Computed values

amorphous HfO2 with 6.7×10¹⁴ OH/cm², tricarbonyl(trimethylenemethane)ruthenium adsorbed on a full inhibitor layer of (dimethylamino)trimethylsilane (bound by SiMe3(NMe2) + H* → SiC3H9* + C2H7N; 2.5 per nm²), cell footprint 1.19 nm² by r²SCAN+rVV10 (remark: not checked against measurements; one patch of a glass that a learned potential made) → adsorption energy for molecular (undissociated) adsorption, negative if favourable -0.72 eV
bare Ru(0001) slab, F atom (bonded to W, and to Ru of the surface; F-W 2.14 Å, F-surface Ru 2.22 Å) of intact adsorbed WF6, adsorbate coverage of 0.99 per nm² by RPBE ΔSCF on r²SCAN+rVV10 geometries (remark: not checked against measurements) → BE(F 1s) + Φ(adsorbate-free surface) − BE(F 1s, F bonded to W in WF6 gas) -5.20 eV
single V atom on S-deficient freestanding monolayer 1H-WS2, two neighbouring S atoms removed from the top surface by r²SCAN+rVV10 (remark: this method missed its lab check) → adsorption energy at the most stable site, relative to the isolated atom (positive = bound) 4.02 eV, saddle-point energy for passing through, measured from the free-atom limit -0.77 eV, lowest-energy-site energy with respect to bulk vanadium 0.89 eV, saddle-point energy for V permeation through the sheet, relative to bulk V 4.14 eV, energy of the most strongly bound site measured from the adatom state on the pristine sheet -2.08 eV, energy at the top of the pass-through path measured from the adatom state on the pristine monolayer 1.17 eV
a-InGaZnO4 with OH coverage of 6.9 nm⁻², surface O atom (bonded to H and In, and to Al of the adsorbate; 0.4 Å above the adsorbate-free surface's top heavy atom) beside the adsorbed product of the step O-H* + AlMe3 → O-AlMe2* + CH4, adsorbate coverage of 0.86 per nm² by HSE06 ΔSCF on r²SCAN+rVV10 geometries (remark: its lab check passed, but had no case like this; one small patch, and a learned potential made the glass; the surface is metastable, as it has a lower form; the product may have lower forms) → oxygen 1s ionisation energy referred to the adsorbate-free surface's vacuum level after calibration against a single measured line 536.83 eV, ΔBE(O 1s) vs. the substrate peak 2.29 eV